First-principles data

compound & case & functional & remark & ⁹³Nb quadrupole coupling constant e²Qq/h [MHz] \\
\hline
monoclinic hafnium oxide & Sc_Hf–Nb_Hf, charge +1, spin 1/2, about C1 symmetry, nucleus: Nb with 7 O at 1.88 to 2.28 Å, part of the defect, 4.27 Å from the atom with the most spin & PBEsol on HSE06 geometries & not checked against measurements & -53.5 \\